First-principles data

Compound	Symmetry	System	Method	Remark	Result
hcp Ni	P63/mmc	interstitial O	r2SCAN	-	binding energy of one added O atom 0.27 eV; volume that one added O atom takes up 10.0 Å³; change of the cell's net moment with one O atom added 0.63 μB
La2Co	C2/m	interstitial O atom (O(i))	r2SCAN+rVV10	with a doubt in its output	binding energy of one added O atom 5.73 eV
Zr2AlC MAX phase	P6_3/mmc	interstitial O atom (O(i))	r2SCAN	-	binding energy of one added O atom 4.69 eV; volume that one added O atom takes up 5.4 Å³; change of the cell's net moment with one O atom added 0.00 μB
WC-type tantalum nitride	-	interstitial O atom (O(i))	PBEsol	-	binding energy of one added O atom -0.20 eV; volume that one added O atom takes up 10.2 Å³; change of the cell's net moment with one O atom added 0.00 μB
NiAs-type titanium monosulfide	-	interstitial O atom (O(i))	r2SCAN	-	binding energy of one added O atom 1.38 eV; volume that one added O atom takes up 17.4 Å³; change of the cell's net moment with one O atom added 0.00 μB
NiIr2	Immm	interstitial O atom (O(i))	r2SCAN	-	binding energy of one added O atom -1.04 eV; volume that one added O atom takes up 10.9 Å³; change of the cell's net moment with one O atom added 1.78 μB
Ta2NbC2	C2/c	interstitial O atom (O(i))	r2SCAN	-	binding energy of one added O atom 3.17 eV; volume that one added O atom takes up 1.8 Å³; change of the cell's net moment with one O atom added 0.00 μB
Sc3GeN2	P63/mmc	interstitial O	r2SCAN	-	binding energy of one added O atom 3.03 eV; volume that one added O atom takes up 9.3 Å³; change of the cell's net moment with one O atom added 0.00 μB
ordered Mg0.5Cd0.5Te0.25Se0.75	C2	interstitial O atom (O(i))	r2SCAN+rVV10	-	binding energy of one added O atom 1.11 eV; volume that one added O atom takes up 2.5 Å³; change of the cell's net moment with one O atom added 0.00 μB
Zr2BN	Cmcm	interstitial O	r2SCAN	-	binding energy of one added O atom 3.46 eV; volume that one added O atom takes up 3.8 Å³; change of the cell's net moment with one O atom added 0.00 μB
ScHf5N6	C2/m	interstitial O	r2SCAN	-	binding energy of one added O atom 0.92 eV; volume that one added O atom takes up 11.8 Å³; change of the cell's net moment with one O atom added 0.00 μB
In2AlN3	Cmc2_1	interstitial O atom (O(i))	r2SCAN	-	binding energy of one added O atom -0.71 eV; volume that one added O atom takes up 10.9 Å³; change of the cell's net moment with one O atom added 0.00 μB